| Formula | System | Theory | B0 [GPa] |
|---|---|---|---|
| monoclinic Ag2CO3 | external pressure of 12 GPa | DFT-r2SCAN | 143 |